{"formula": "Au9MnMg2", "sg": "P4/mmm, no. 123", "case": "neutral Au-site vacancy (site 4 of 4), 24-atom simulation cell", "xc": "PBEsol", "density of states within about 0.4 eV of the Fermi level [states/eV per atom]": 0.361, "spin polarisation near the Fermi level [%]": -18.80, "net spin moment of the cell [μB]": 9.014, "largest spin moment on one atom [μB]": 4.229}
{"formula": "TaIrRh", "sg": "P63/mmc", "xc": "r²SCAN", "volume [Å³/atom]": 15.2}
{"formula": "TaSmNaKO5", "sg": "P4/nmm, no. 129", "xc": "HSE12", "magnetic moment [μB/atom]": 0.56}
{"formula": "Ag5In2Sn2", "sg": "P-1", "case": "(010) surface, 20.3 Å film", "xc": "HSE06", "remark": "doubtful: it includes the strain energy of another functional's geometry", "surface energy [J/m2]": 0.51}
{"formula": "Al3AgNiPt", "sg": "P3m1, no. 156", "xc": "PET-OMat-S (machine-learned potential)", "shear modulus (Hill average) [GPa]": 41.38, "Young's modulus (Hill average) [GPa]": 111.4, "elastic constant C11 [GPa]": 153.7, "elastic constant C12 [GPa]": 96.39, "elastic constant C13 [GPa]": 93.92, "elastic constant C33 [GPa]": 218.7}
{"formula": "bct indium metal", "case": "substitutional Au, 1/32 substitution", "xc": "HISS", "density of states within about 0.4 eV of the Fermi level [states/eV per atom]": 0.373}
{"formula": "Al3GaInP5(100) slab", "sg": "Imm2, no. 44", "case": "slab thickness = 3.9 Å", "xc": "HSE06", "surface energy [J/m2]": 0.71}
{"formula": "Pd3In2S2", "sg": "R-3m", "case": "N substituting for S, 1 in 8", "xc": "SevenNet-l3i5 (machine-learned potential)", "substitution energy [eV]": 2.23}
{"formula": "Rh3Pd", "sg": "I4/mmm", "case": "(100) surface, 3.8 Å film", "xc": "PBEsol", "surface energy [J/m2]": 2.52}
{"formula": "A15 triniobium germanide", "case": "Li replacing Nb, 1/24 substitution", "xc": "SOGGA", "substitution energy [eV]": 0.79}
{"formula": "In4Ni4Co4ZrHf3", "sg": "P-43m, no. 215", "xc": "LDA", "magnetic moment [μB/atom]": 0.12}
{"formula": "Al4Ni2PtRu", "sg": "P4/mmm, no. 123", "case": "neutral Ni-site vacancy (site 1 of 2), 32-atom simulation cell", "xc": "r2SCAN+rVV10", "density of states within about 0.4 eV of the Fermi level [states/eV per atom]": 0.351}
{"formula": "InPdPtLa(11-20) slab", "sg": "P-6m2, no. 187", "case": "slab thickness = 4.6 Å", "xc": "PBEsol", "surface energy [J/m2]": 1.11}
{"formula": "Zr2HfS3Se3", "sg": "R3, no. 146", "case": "atomically thin sheet, number of layers: 2", "xc": "r2SCAN+rVV10", "remark": "doubtful", "ionization potential [eV]": 6.21}
{"formula": "Al2Ag3Au3(10-10) slab", "sg": "P-62m, no. 189", "case": "slab thickness = 12.5 Å", "xc": "PET-OMat-S (machine-learned potential)", "surface energy [J/m2]": 0.96}
{"formula": "Hf3Zr3CN3", "sg": "Cm", "case": "Bi substituting for Hf (next to 3 N), 1 in 9", "xc": "MS-B86bl", "remark": "doubtful: it includes the strain energy of another functional's geometry", "substitution energy [eV]": 2.12}
{"formula": "Al2HgS4", "sg": "I-4, no. 82", "xc": "r²SCAN", "lattice constant a [Å]": 5.581, "lattice constant c [Å]": 10.23, "experimental value": "a = 5.488, c = 10.26 Å (defect chalcopyrite, 298 K)"}
{"formula": "Sn3Si5", "sg": "I-42m, no. 121", "xc": "r2SCAN+SOC", "calculated widest gap near the Fermi level [eV]": 0.635, "calculated gap between filled and empty levels [eV]": 0.635}
{"formula": "CrMo4Ta3(110) slab", "sg": "P4/mmm, no. 123", "case": "slab thickness = 8.9 Å", "xc": "HSE06", "remark": "doubtful: it includes the strain energy of another functional's geometry", "surface energy [J/m2]": 2.98}
{"formula": "W5Ti3", "sg": "C2/m, no. 12", "case": "neutral W-site vacancy (next to 2 Ti and 12 W), 24-atom host supercell, Ti-rich regime", "xc": "HSE06", "remark": "doubtful: it includes the strain energy of another functional's geometry", "formation energy [eV]": 4.91}
{"formula": "antifluorite dimagnesium silicide(311) slab", "case": "slab thickness = 22.9 Å", "xc": "HSE12s", "remark": "doubtful: it includes the strain energy of another functional's geometry", "surface energy [J/m2]": 1.24}
{"formula": "Cd3Mg2Se2Te3(100) slab", "sg": "Imm2, no. 44", "case": "slab thickness = 8.9 Å", "xc": "HISS", "remark": "doubtful: the cells may differ in a second way, such as a distortion that only some of them made, so their differences needn't come from the stated change", "ionization potential [eV]": 6.27}
{"formula": "ZnMg2O3", "sg": "P-3m1, no. 164", "case": "neutral O-site vacancy (next to 6 Mg), 24-atom simulation cell", "xc": "r²SCAN", "mean outward shift of the defect site's first shell of neighbours [Å]": 0.014, "largest shift of a host atom [Å]": 0.014}
{"formula": "RhPoBr", "sg": "C2/m, no. 12", "xc": "BEEF-vdW", "formation energy [eV/atom]": -0.42}